First-principles data

| crystal | system | functional | remark | result |
|---|---|---|---|---|
| NH2 on amorphous SiO2 with 4.1 OH/nm² | associative (non-dissociative) adsorption at 0.69 nm⁻² | ωB97M-V//r2SCAN+rVV10 | the same calculation in r2SCAN+rVV10 missed its lab check; one small patch, and a learned potential made the glass; the surface is metastable, as it has a lower form | energy of adsorption, negative when adsorption is favorable -0.68 eV |
| I* on Ru(0001) | - | optB88-vdW//rev-vdW-DF2 | the same calculation in rev-vdW-DF2 missed its lab check | Ead (negative = bound) -3.61 eV; formation energy ΔEf with respect to gaseous HI and H2 -2.53 eV |
| AlF3 on Al-terminated Al3Ti(110) | - | r2SCAN+rVV10//rev-vdW-DF2 | the same calculation in rev-vdW-DF2 missed its lab check | Ead (negative = bound) -2.41 eV; formation energy referenced to solid Al and gas-phase HF and H2 -6.20 eV |
| SiF4 on the monoclinic HfO2(-111) facet, hydroxylated with 2.3 terminal and 2.3 bridging OH per nm² and carrying 2.3 H2O per nm² | associative (non-dissociative) adsorption at 0.76 nm⁻² | RPBE-D3//r2SCAN+rVV10 | not checked against measurements; a bond of the surface opens | energy of adsorption, negative when adsorption is favorable -1.16 eV |
| hexafluoroacetylacetone (enol) adsorbed on bare β-Mo2N(001) | associative (non-dissociative) adsorption at 0.69 nm⁻² | rev-vdW-DF2 | the same calculation in r2SCAN+rVV10 missed its lab check; the surface is metastable, as it has a lower form | energy of adsorption, negative when adsorption is favorable -3.53 eV |
| HNEt2 adsorbed on amorphous Al2O3 with 7.2 OH per nm² | associative (non-dissociative) adsorption at 0.90 nm⁻² | HSE06-D3//r2SCAN+rVV10 | not checked against measurements; one small patch, and a learned potential made the glass; the surface is metastable, as it has a lower form | energy of adsorption, negative when adsorption is favorable -1.41 eV |
| O3 on a free-standing MoS2 monolayer | associative (non-dissociative) adsorption at 0.72 nm⁻² | RPBE-D3//r2SCAN+rVV10 | not checked against measurements; at best metastable, as a reacted form is lower in r2SCAN+rVV10 | energy of adsorption, negative when adsorption is favorable -0.19 eV |
| adsorbed H2 on Hf/N-terminated HfN(100) | - | optB88-vdW//rev-vdW-DF2 | the same calculation in rev-vdW-DF2 missed its lab check; the program warned about an electronic state | Ead (negative = bound) -0.16 eV |